Calculated properties

Within HSE06 on r2SCAN geometries, InGaZnO4 (R3m) with Pb on 25% of the In sites (3.1×10²¹ cm⁻³) (crystal with Ga and Zn in separate layers, periodic array of neutral dopants, at the undoped r2SCAN lattice, no spin-orbit coupling) (remark: not checked against measurements; its carriers are neither clearly free nor bound) is found to have a calculated band centre of the majority-spin Pb s impurity band in the band gap above the VBM of 2.19 eV, a calculated E − E$_V$ at the bottom of the majority-spin Pb s gap level of 2.17 eV, a calculated top of the spin-majority Pb s states within the gap relative to the valence band maximum of 2.21 eV, an occupancy of the majority-spin in-gap Pb s level of 100 % and a fraction of the majority-spin Pb s in-gap state localized on Pb of 39 %.

Within TASK on r2SCAN geometries, β-Ga$_2$O$_3$ (space group C2/m) doped with 6.3×10²⁰ cm⁻³ Pb substituting for 1.67% of the Ga (neutral dopant in a periodic supercell, site coordinated by 6 O, undoped r2SCAN lattice parameters, C$_s$ site symmetry, without SOC) (remark: not checked against measurements; another form is close in energy, and other methods may prefer it) is found to have a calculated band centre of the majority-spin Pb s impurity band in the band gap above the VBM of 2.38 eV, a calculated E − E$_V$ at the bottom of the majority-spin Pb s gap level of 2.33 eV, a calculated top of the spin-majority Pb s states within the gap relative to the valence band maximum of 2.40 eV, an occupancy of the majority-spin in-gap Pb s level of 100 % and a fraction of the majority-spin Pb s in-gap state localized on Pb of 39 %.